1. Ba2MnV2O8(OH) (space group P21/m): HSE calculated Eg (direct) 2.42 eV
2. RhSb2O6 (space group P42/mnm): r²SCAN shear elastic modulus 81.7 GPa, modulus of elasticity 216 GPa, Poisson coefficient 0.32, mass density 6.87 g/cm3, K 199 GPa, universal anisotropy index A^U 1.8
3. sodium thallium iodide NaTl5I6 (space group C2/m): r2SCAN shifted to the HSE06 gap with spin–orbit coupling RI at 589 nm (along b) 2.61, refractive index at 589 nm nearly normal to the ab plane 2.62, index of refraction at 3° to the a-axis for a wavelength of 589 nm 2.64
4. wallisite TlPbCuAs2S5: r²SCAN per-atom electron population of the occupied Tl(6s) states 1.9, barycentre of the filled part of the Tl 6s band referenced to the valence band edge Ev -4.61 eV, per-atom electron population of the occupied Tl(6p) states 0.9, per-atom electron population of the occupied Pb(6s) states 1.9, barycentre of the filled part of the Pb 6s band referenced to the valence band edge Ev -7.19 eV, per-atom electron population of the occupied Pb(6p) states 1.5
5. Y-Ir-In compound Y6Ir2In (space group Immm): r²SCAN per-atom electron population of the occupied In(5p) states 2.6, barycentre of the filled part of the In 5p band referenced to the Fermi energy -1.67 eV
6. Mg-In-Sn compound Mg2In6Sn (space group P-1): r²SCAN volume 25 Å^3/atom
7. Hf-Fe-Ni compound HfFe4Ni15 (space group P4/mmm): r²SCAN volume 11 Å^3/atom
8. wilhelmkleinite (ZnFe2(AsO4)2(OH)2): r2SCAN+U per-atom electron population of the occupied As(4s) states 0.5, barycentre of the filled part of the As 4s band referenced to the valence band edge Ev -8.73 eV, per-atom electron population of the occupied As(4p) states 1.1, barycentre of the filled part of the As 4p band referenced to the valence band edge Ev -4.69 eV, per-atom electron population of the occupied O(2p) states 5.1, barycentre of the filled part of the O 2p band referenced to the valence band edge Ev -2.63 eV
9. Y-Rh-Pt compound YRh2Pt (space group R-3m): r²SCAN volume 17 Å^3/atom
10. NiInZrS3 (space group P-1): HSE max abs(m) in Ni atomic spheres 0.91 μB
11. CeCl2F4 (space group P2/m): r2SCAN+rVV10 net spin moment 0.0 Bohr magnetons per atom
12. Ba6GeP2 (space group C2/m): r2SCAN+rVV10 average partial charge on barium by Bader partitioning 1.03 e, average partial charge on germanium by Bader partitioning -2.28 e, average partial charge on phosphorus by Bader partitioning -1.96 e
13. C7H14ClNS2Sn (space group P-1): r2SCAN+rVV10 per-atom electron population of the occupied Sn(5p) states 1.5, barycentre of the filled part of the Sn 5p band referenced to the valence band edge Ev -2.79 eV, per-atom electron population of the occupied C(2p) states 3.0, barycentre of the filled part of the C 2p band referenced to the valence band edge Ev -4.43 eV, per-atom electron population of the occupied S(3p) states 4.3, barycentre of the filled part of the S 3p band referenced to the valence band edge Ev -1.76 eV
14. La2SeCl2 (space group R-3m): r2SCAN+rVV10 λ_dip (reflectance) 660 nm, reflectance at the dip minimum 29 %
15. Cu-Al compound Cu3Al (space group Pmmm): r²SCAN elastic constant C44 108 GPa, elastic constant C55 66.4 GPa, elastic constant C66 114 GPa
16. Ir-Pt-Zn compound IrPt2Zn6 (space group C2/m): r²SCAN minimum Pt–Zn interatomic distance 2.57 Å, minimum Ir–Zn interatomic distance 2.60 Å, NN Zn–Zn separation 2.63 Å
17. Sc-Co-Cu compound Sc6Co5Cu (space group Immm): r²SCAN worst-axis resistivity scaling figure of merit ρ0 × λ 16.8 ×10⁻¹⁶ Ω m², spin polarization of the current 77 %
18. Mg2In2Bi3 (space group P-1): r2SCAN+rVV10 elastic constant C24 -9.7 GPa, elastic constant C25 4.6 GPa, elastic constant C26 8.3 GPa, elastic constant C34 -8.7 GPa, elastic constant C35 4.6 GPa, elastic constant C36 4.3 GPa
19. Ti-Ta-Fe compound TiTa4Fe5 (space group P4/mmm): r²SCAN total DOS at the Fermi energy calculated with SOC 0.60 per eV per atom, SOC-corrected cohesive energy 5.86 eV per atom
20. titanium niobium arsenide TiNb2As (space group I-4): r²SCAN shear elastic modulus 60.2 GPa, modulus of elasticity 162 GPa, Poisson coefficient 0.35, mass density 7.53 g/cm3, K 175 GPa, universal anisotropy index A^U 1.0
21. cerium magnesium phosphide Ce6Mg23P (space group Fm-3m): r²SCAN N(EF) 0.60 per eV per atom
22. Bi6TcO12 (space group P-1): r²SCAN electron effective mass for density of states calculations 3.4 m0, electron effective density of states (Nc) at 300 K 1.6e+20 cm⁻³, energy difference from the first conduction band to the next with the same spin 0.10 eV, hole effective mass 4.8 m0, density-of-states mass md* for holes 10 m0, effective density of states in the valence band at 300 K 8.3e+20 cm⁻³
23. Mg-Pd-Zn compound MgPdZn2 (space group Pmmn): r²SCAN Vzz at the Mg nucleus 0.89 ×10²¹ V/m², EFG asymmetry parameter η at the Mg site 0.12, magnitude of the Mg quadrupole coupling constant 4.26 MHz, highest ν_NQR(Mg) 1.27 MHz, Vzz at the Pd nucleus -2.96 ×10²¹ V/m², EFG asymmetry parameter η at the Pd site 0.73
24. Ag6TeF12 (space group R-3): r²SCAN minimum Te–F interatomic distance 2.06 Å, minimum Ag–F interatomic distance 2.21 Å
25. Sc14ZrTi (space group Amm2): r²SCAN per-atom electron population of the occupied Sc(3d) states 1.9, barycentre of the filled part of the Sc 3d band referenced to the Fermi energy -0.93 eV, per-atom electron population of the occupied Zr(4d) states 3.3, barycentre of the filled part of the Zr 4d band referenced to the Fermi energy -0.99 eV, per-atom electron population of the occupied Ti(3d) states 2.8, barycentre of the filled part of the Ti 3d band referenced to the Fermi energy -0.77 eV
26. Ra3SrPo4 (space group Cmmm): r2SCAN+rVV10 CBM effective mass 0.40 m0
27. Mg-Cu-Ga compound Mg4Cu2Ga5 (space group P2/m): r²SCAN Cu 3d projected DOS at the Fermi level (states/eV per Cu atom) 0.060, Ga 4s projected DOS at the Fermi level (states/eV per Ga atom) 0.089, Ga 4p projected DOS at the Fermi level (states/eV per Ga atom) 0.36
28. CuS3O9 (space group Cc): HSE calculated energy gap 3.9 eV
29. Ti3W2O12 (space group Pbcn): r²SCAN valence-band separation Ev1 − Ev2 0.00 eV
30. potassium dysprosium protactinium sulfide K2Dy2PaS6 (space group C2/m): HSE (remark: 4f levels left out) calculated Eg (direct) 1.95 eV
31. cesium strontium titanium fluoride CsSrTiF6 (space group Imma): r2SCAN+U effective mass of electrons along the crystallographic a axis 3.4 m0
32. magnesium palladium fluoride MgPdF4 (space group Cmmm): r²SCAN shear elastic modulus 32.1 GPa, modulus of elasticity 87.4 GPa, Poisson coefficient 0.36, mass density 4.57 g/cm3, K 103 GPa, universal anisotropy index A^U 4.6